Simulation summary

Compound & Symmetry & Case & Functional & Result \\
\hline
Sr₂SnGe₂ & P4/mbm & neutral V_Sn, simulation box of 30 atoms & HISS & electronic density of states near the Fermi level (within about 0.4 eV) 0.398 states/eV per atom \\
CoNiCu2 & P2/m & Zn substituting for Cu (next to 2 Co, 6 Cu and 4 Ni), 6.25% Zn & PBEsol & electronic density of states near the Fermi level (within about 0.4 eV) 0.995 states/eV per atom; near-E_F spin polarization -54.96 %; net spin magnetization integrated over the cell 14.53 Bohr magnetons; maximum atom-resolved spin moment 1.525 Bohr magnetons \\
Hf₃Ti₂In₃ & P6₃/mcm & - & PBEsol & electronic density of states near the Fermi level (within about 0.4 eV) 1.053 states/eV per atom \\
D88 Zr₅Si₃ & - & Ru_Zr (8-fold site), 5% Ru doping & PBEsol & electronic density of states near the Fermi level (within about 0.4 eV) 0.591 states/eV per atom \\
CaLaAgSi₃ & Fmmm & - & LDA & electronic density of states near the Fermi level (within about 0.4 eV) 0.339 states/eV per atom \\
Ir₂NiCu₂Al₃ & Cmm2 & Pd_Ni, site fraction 1/4 & PBEsol & electronic density of states near the Fermi level (within about 0.4 eV) 0.487 states/eV per atom \\
IrSn & P3̄m1 & Cd_Sn, site fraction 1/18 & HISS & electronic density of states near the Fermi level (within about 0.4 eV) 0.277 states/eV per atom \\
CoPdPt₂Se₆ & R3̄ & - & PBEsol & electronic density of states near the Fermi level (within about 0.4 eV) 0.447 states/eV per atom; G_Hill 25.54 GPa; Hill-averaged Young's modulus 68.06 GPa; elastic modulus C11 147.2 GPa; elastic modulus C12 68.04 GPa; elastic modulus C13 45.58 GPa \\
HfZr₂Se₃Te₂S & Cm & - & LDA & electronic density of states near the Fermi level (within about 0.4 eV) 0.222 states/eV per atom \\
WRh₃ & P6₃/mmc & Sn_W, 16.7% Sn doping & vdW-DF3-opt1 & electronic density of states near the Fermi level (within about 0.4 eV) 0.717 states/eV per atom \\
Fe5Al3 & Im-3m & neutral Fe-on-Al antisite, 32-atom cell & PBEsol & electronic density of states near the Fermi level (within about 0.4 eV) 1.048 states/eV per atom; near-E_F spin polarization -13.07 %; net spin magnetization integrated over the cell 19.23 Bohr magnetons; maximum atom-resolved spin moment 2.219 Bohr magnetons \\
Bi2Sb3GaTe9 & Cm & - & rev-vdW-DF2 & electronic density of states near the Fermi level (within about 0.4 eV) 0.277 states/eV per atom \\
LaPtGaN & P4/nmm & neutral Ga_La, simulation box of 32 atoms & HSE06 & electronic density of states near the Fermi level (within about 0.4 eV) 0.258 states/eV per atom \\
TiRh4Al3 & P4/mmm & neutral Ti-on-Al antisite (site 2 of 3), 32-atom cell & PBEsol & electronic density of states near the Fermi level (within about 0.4 eV) 0.643 states/eV per atom \\
Ta₃Mo₅C₄N₄ & Cm & B_C (site 3 of 3), site fraction 1/8 & HSE06 & electronic density of states near the Fermi level (within about 0.4 eV) 0.239 states/eV per atom \\
Ta₂W₄Mo & R3̄m & - & r²SCAN+SOC & electronic density of states near the Fermi level (within about 0.4 eV) 0.380 states/eV per atom \\